Calculated properties

trigonal Pd$_{3}$Mg$_{2}$Sb [P-3m1], -2.4% biaxial strain in the (0001) plane
functional: PBEsol
lowest optical phonon at the zone centre (negative if imaginary): 78.22 cm⁻¹

trigonal Al$_{3}$P$_{2}$As [P3m1], at 3 GPa
functional: PBEsol
lowest optical phonon at the zone centre (negative if imaginary): 70.89 cm⁻¹
mean lattice thermal conductivity at 300 K: 44.82 W/(m K)
lattice thermal conductivity across the c axis at 300 K: 50.18 W/(m K)
lattice thermal conductivity along the c axis at 300 K: 34.10 W/(m K)
mean lattice thermal conductivity at 300 K with a single isotope of each element: 44.82 W/(m K)

hexagonal Co$_{3}$Si [P6$_{3}$/mmc], +3% biaxial strain in the (10-10) plane, other dimensions held
functional: PBEsol
lowest optical phonon at the zone centre (negative if imaginary): 19.64 cm⁻¹

Ag2RaSiS4 [I-42m]
functional: PET-MAD-S 1.6 (machine-learned potential)
lowest optical phonon at the zone centre (negative if imaginary): 34.54 cm⁻¹

CsCl-type InRh, -1% biaxial strain in the (001) plane
functional: BEEF-vdW
lowest optical phonon at the zone centre (negative if imaginary): 160.1 cm⁻¹

BaSrCa2O2Te2 [P3m1], +2.4% biaxial strain in the (0001) plane
functional: r2SCAN
lowest optical phonon at the zone centre (negative if imaginary): 48.19 cm⁻¹
mean electronic relative permittivity: 4.192
long-wavelength refractive index (mean over directions): 2.047
birefringence (extraordinary less ordinary index): -0.019

Zn2Ga3InO8 [R-3m]
functional: r2SCAN
lowest optical phonon at the zone centre (negative if imaginary): 105.7 cm⁻¹
mean electronic relative permittivity: 3.966
long-wavelength refractive index (mean over directions): 1.992
birefringence (extraordinary less ordinary index): 0.034

Ge3S2Se [C2/c]
functional: PET-OMat-S (machine-learned potential)
lowest optical phonon at the zone centre (negative if imaginary): -118.3 cm⁻¹

hexagonal In$_{5}$Sr [P6/mmm], +1.12% shear strain between [11-20] and [0001]
functional: PET-MAD-S 1.6 (machine-learned potential)
lowest optical phonon at the zone centre (negative if imaginary): 45.99 cm⁻¹

tetragonal Zn$_{4}$HgTe$_{4}$S [I-4]
functional: r2SCAN
lowest optical phonon at the zone centre (negative if imaginary): 44.74 cm⁻¹

alpha-tin(II) sulfide, -1.5% biaxial strain in the (001) plane
functional: LDA
lowest optical phonon at the zone centre (negative if imaginary): 46.90 cm⁻¹

rhombohedral K$_{4}$SSe [R-3m]
functional: PET-OMAD-S+D3(BJ) (machine-learned potential)
lowest optical phonon at the zone centre (negative if imaginary): 59.69 cm⁻¹

CuZnGa [P-62m]
functional: PET-OMat-S (machine-learned potential)
lowest optical phonon at the zone centre (negative if imaginary): 64.77 cm⁻¹

trigonal Mo$_{3}$S$_{5}$Se [P3m1]
functional: r2SCAN+D3(BJ)
lowest optical phonon at the zone centre (negative if imaginary): 26.07 cm⁻¹

orthorhombic ZnCd$_{2}$Te$_{3}$ [Cmc2$_{1}$]
functional: r2SCAN
lowest optical phonon at the zone centre (negative if imaginary): 26.82 cm⁻¹
mean lattice thermal conductivity at 300 K: 3.835 W/(m K)
mean lattice thermal conductivity at 300 K with a single isotope of each element: 3.887 W/(m K)

Hf2SnS3Se3 [R3], on the lattice of Hf2TiS3Se3
functional: r2SCAN+rVV10
lowest optical phonon at the zone centre (negative if imaginary): 55.30 cm⁻¹

tetragonal Zn$_{2}$Ag$_{2}$Y [I4/mmm], -1.2% biaxial strain in the (110) plane
functional: r2SCAN
lowest optical phonon at the zone centre (negative if imaginary): 97.86 cm⁻¹

orthorhombic CuAgLi [Imm2]
functional: PBEsol
lowest optical phonon at the zone centre (negative if imaginary): 107.5 cm⁻¹
electron-phonon coupling constant λ: 0.213
electrons' mean free path at 300 K: 22.78 nm

tetragonal SnGe$_{2}$SiS$_{8}$ [P-4], on the lattice of SnGe2SiSe8
functional: r2SCAN
lowest optical phonon at the zone centre (negative if imaginary): 49.75 cm⁻¹

CdZn5Te6 [P-4m2]
functional: r2SCAN
lowest optical phonon at the zone centre (negative if imaginary): 32.52 cm⁻¹
mean lattice thermal conductivity at 300 K: 7.806 W/(m K)
lattice thermal conductivity across the c axis at 300 K: 8.867 W/(m K)
lattice thermal conductivity along the c axis at 300 K: 5.684 W/(m K)
mean lattice thermal conductivity at 300 K with a single isotope of each element: 8.019 W/(m K)

hexagonal LuCsO$_{2}$ [P6$_{3}$/mmc]
functional: r2SCAN
lowest optical phonon at the zone centre (negative if imaginary): 47.73 cm⁻¹

tetragonal BiBa$_{2}$K$_{2}$Sb [P-4m2]
functional: r2SCAN
lowest optical phonon at the zone centre (negative if imaginary): 29.41 cm⁻¹

LaAuSb2 [P4/nmm]
functional: PBEsol
lowest optical phonon at the zone centre (negative if imaginary): 38.39 cm⁻¹

tetragonal Hf$_{2}$Pb$_{3}$O$_{7}$ [I4/mmm], on the lattice of Ba3Hf2O7
functional: PBEsol
lowest optical phonon at the zone centre (negative if imaginary): -109.3 cm⁻¹

orthorhombic Pd$_{3}$Ta [Pmmn]
functional: MACE-MPA-0 (machine-learned potential)
lowest optical phonon at the zone centre (negative if imaginary): 78.09 cm⁻¹

Mg3CdSe4 [Cmmm]
functional: r2SCAN
lowest optical phonon at the zone centre (negative if imaginary): 65.71 cm⁻¹
mean lattice thermal conductivity at 300 K: 2.842 W/(m K)
mean lattice thermal conductivity at 300 K with a single isotope of each element: 2.872 W/(m K)

PbRaSe2 [No. 166]
functional: SOGGA
lowest optical phonon at the zone centre (negative if imaginary): 42.54 cm⁻¹

trigonal Lu$_{2}$H$_{2}$ClI$_{3}$ [P3m1]
functional: r2SCAN+D3(BJ)
lowest optical phonon at the zone centre (negative if imaginary): 14.23 cm⁻¹

trigonal CdGeTeO$_{6}$ [P312]
functional: HSE06
lowest optical phonon at the zone centre (negative if imaginary): 122.2 cm⁻¹

monoclinic Hg$_{2}$Cd$_{4}$S$_{3}$TeSe$_{2}$ [Cm], -3.6% biaxial strain in the (001) plane, other dimensions held
functional: Stillinger-Weber (force field)
lowest optical phonon at the zone centre (negative if imaginary): 52.87 cm⁻¹

tetragonal ZnAlCu$_{2}$Mg$_{8}$ [P422], +1% uniaxial strain along [001]
functional: SevenNet-l3i5 (machine-learned potential)
lowest optical phonon at the zone centre (negative if imaginary): 91.78 cm⁻¹

Mg2NbPd3 [P4/mmm], -1% biaxial strain in the (100) plane
functional: MACE-MPA-0 (machine-learned potential)
lowest optical phonon at the zone centre (negative if imaginary): 76.04 cm⁻¹